Pd6GeSi2 [P31m], Li substituting for Pd (11-fold site), 1 in 18 | PBE (remark: doubtful: it includes the strain energy of another functional's geometry) | substitution energy: -0.3 eV
manganese(III) chloride [No. 153], 2D form, 1 layer | PBE (remark: not the ground state) | ionization energy: 6.7 eV
ReSb4 [No. 2] | MACE-MPA-0 (machine-learned potential) | volume: 27 Å³/atom
PtCdAl4 [No. 166] | PET-OMat-S (machine-learned potential) | bulk modulus: 85 GPa